Simulation summary

| Compound | Space group | lab value | Method | Remark | Magnetic moment per atom [Bohr magnetons per atom] |
|---|---|---|---|---|---|
| CoIn2S4 | Fd-3m, cubic | - | r²SCAN+rVV10 | - | 0.00 |
| Hf5Ti2N8 | Cmmm, orthorhombic | - | r2SCAN | - | 0.00 |
| K3Au4Te4 | P6_3/mmc, hexagonal | - | r2SCAN | - | 0.00 |
| MgFe2O4 | Cmcm, orthorhombic | MgFe2O4 (spinel, Fd-3m): saturation moment per atom 0.157 μB (extrapolated to 0 K) | r2SCAN | - | 0.00 |
| Ta4AuC2 | P63/mmc | - | PBEsol | - | 0.00 |
| Sc3HfB6 | Amm2 | - | r2SCAN | - | 0.00 |
| Ta7WSi16 | I4/mmm, tetragonal | - | r2SCAN | - | 0.00 |
| zinc-blende InAs | - | - | r²SCAN+rVV10 | - | 0.00 |
| ScTi3C3N | P4/nmm, tetragonal | - | r2SCAN | - | 0.00 |
| ordered CsRbBa0.5Sr0.5ThO4 | C2/m, monoclinic | - | r2SCAN | - | 0.00 |
| Cs2Zr6TiTa2C6Bi4 | R-3, rhombohedral | - | r2SCAN | the magnetic order is undecided | 0.05 |
| Al8Sb2Te9 | P2_1, monoclinic | - | r2SCAN | - | 0.00 |
| La3GaN | Imma, orthorhombic | - | r2SCAN | - | 0.00 |
| Ni2InSnO6 | R3, rhombohedral | - | r2SCAN | - | 0.00 |
| Li5TiN3 | Imm2 | - | r²SCANh | - | 0.00 |
| Zr2NbN3 | P-3m1 | - | PBEsol | - | 0.00 |
| Sr2YS3 | I4/mmm, tetragonal | - | PBEsol | - | 0.00 |
| Ta5O11Cl2 | Amm2 | - | r²SCAN+D4 | - | 0.00 |
| KSm3Ni2Cu6Si6As2 | P-4m2 | - | r2SCAN | 4f moments left out | 0.00 |
| α-SnS | - | - | rev-vdW-DF2 | - | 0.00 |
| ScPaS4 | C2/m | - | rev-vdW-DF2 | - | 0.00 |
| VAlB4 | Cmcm | - | r2SCAN | - | 0.00 |
| Ta2ReB2 | Pmmn, orthorhombic | - | PBEsol | - | 0.00 |
| Ba15V32O77(AsO3)2(SeO3)15 | Pm | - | r2SCAN | - | 0.00 |